| crystal | symmetry | system | theory | remark | result | experimental value |
|---|---|---|---|---|---|---|
| SnTaV$_{2}$ | Cmcm, no. 63 | - | r2SCAN | - | D(E) averaged from about 0.2 eV below to about 0.2 eV above E$_{F}$ 0.770 states/eV per atom | - |
| BrCl$_{2}$Ga | C2/m, no. 12 | under 4.5 GPa pressure | HSE06+D3 | - | calculated bandgap 5.09 eV | - |
| AlN | Fm$\bar{3}$m, no. 225 | - | r2SCAN+D3(BJ)-ATM | - | calculated bandgap 5.60 eV | AlN (hexagonal): band gap 6.2 eV (300 K, direct) |
| Mg$_{2}$Se$_{3}$Sn$_{2}$Te | Cm, no. 8 | - | LDA | - | cell volume per atom 24.5 Å3/atom | - |
| KAl2BiO6 | R3 | at 8 GPa | HSE06 | - | calculated E$_{g}$ (direct) 1.640 eV | - |
| FNa$_{3}$Te | Pm$\bar{3}$m, no. 221 | ε = +3.6% along [111], all other strain components zero | PET-OMAD-S (machine-learned potential) | - | strain energy 4.200 meV/atom; uniaxial stress σ (positive in tension) 1.748 GPa | - |
| Ca2Rh3P | R-3m | - | PET-OMAD-S (machine-learned potential) | - | cell volume per atom 16.3 Å3/atom | - |
| In2AlSb3 | P3m1 | - | HSE06 | - | ΔE$_{f}$ -0.23 eV atom⁻¹ | - |
| L12 FePd$_{3}$ | - | - | PBEsol | doubtful | Fermi velocity averaged over the Fermi surface 2.740 10⁵ m/s | - |
| MoSi$_{4}$TaV$_{2}$ | Pmm2, no. 25 | - | HISS | - | calculated bandgap 0.00 eV | - |
| CGeSi$_{10}$ | P3m1, no. 156 | ε$_{biax}$ = +0.75% in the (11$\bar{2}$0) plane | r2SCAN+rVV10 | - | cell volume per atom 18.8 Å3/atom | - |
| C$_{6}$HfSi$_{2}$Ti$_{3}$ | P3m1, no. 156 | ε$_{biax}$ = -1.5% in the (0001) plane | r2SCAN-L | - | strain energy 6.244 meV/atom; average in-plane stress (tensile positive) -5.185 GPa | - |